Computed values

* Hg2SeO2F2 (P2/c): r²SCAN+D4 net magnetic moment μ 0.00 μB/atom
* Mg5Cd3Ta4O18 (P3, No. 143): r²SCAN+rVV10 net magnetic moment μ 0.00 μB/atom
* La3Lu (Pm-3m, No. 221): r²SCAN net magnetic moment μ 0.00 μB/atom
* BAsO3 (R3c, No. 161): r²SCAN net magnetic moment μ 0.00 μB/atom
* TiGeTe (P4/nmm, No. 129): GGA-PBEsol net magnetic moment μ 0.00 μB/atom
* Y2Ti3MoO12 (P-1, No. 2): r²SCAN net magnetic moment μ 0.00 μB/atom
* SrCaSi2P4 (I-4, No. 82): r²SCAN+rVV10 net magnetic moment μ 0.00 μB/atom
* Hf5Te4 (I4/m, No. 87): r²SCAN+rVV10 net magnetic moment μ 0.00 μB/atom
* CaC (Cmcm, No. 63): r²SCAN net magnetic moment μ 0.00 μB/atom
* YbCuSn (P63mc, No. 186): r²SCAN net magnetic moment μ 0.00 μB/atom
* SbSiTe3 (R-3, No. 148): optB86b-vdW net magnetic moment μ 0.00 μB/atom
* AgGaSiSe4 (Pc, No. 7): r²SCAN net magnetic moment μ 0.00 μB/atom
* ScMnB2 (Pnma, No. 62): r²SCAN net magnetic moment μ 0.00 μB/atom
* Ca4SbBr5 (C2/m): r²SCAN+rVV10 net magnetic moment μ 0.00 μB/atom
* V2WOs2Si (Cmmm): r²SCAN net magnetic moment μ 0.00 μB/atom
* MgAg5Zn4 (C2/m, No. 12): r²SCAN net magnetic moment μ 0.00 μB/atom